Calculated properties

With HSE06, we obtain for Ga-site Fe paired with interstitial N (Fe_{Ga}–N_{i}) in wurtzite gallium(III) nitride (charge +1, spin 5/2, about C1 symmetry, nucleus: Ga with 4 N at 1.94 to 1.95 Å, 3.16 Å from the atom with the most spin) (remark: a state with opposed spins is lower; not HSE06's ground state) a nuclear quadrupole coupling constant (NQCC) of gallium-69 of -5.05 MHz, an EFG asymmetry parameter η of 0.37, an integrated spin magnetization in the atom's Voronoi volume of 0.007 electrons, a s-orbital spin population in the atom's PAW sphere of 0.002 electrons, a p-orbital spin population in the atom's PAW sphere of 0.004 electrons and a d contribution to the site's PAW-sphere spin magnetisation of 0.002 electrons.